Simulation summary

We ran DD-PBE0 on HSE06 geometries on Mg on Al's site next to Zn on Al's site in wurtzite AlN [P63mc] (charge 0, spin 1, about Cs symmetry, nucleus: N with 3 Al at 1.92 to 1.93 Å and 1 Zn at 2.13 Å, 3.36 Å from the atom with the most spin) and found that its ¹⁴N Fermi contact hyperfine constant is 7.23 MHz, its ¹⁴N anisotropic hyperfine constant b (A∥ = a + 2b) is 13.8 MHz, its ¹⁴N quadrupole coupling constant e²qQ/h is 5.34 MHz and its net spin within the atom's Voronoi cell is 0.585 electrons.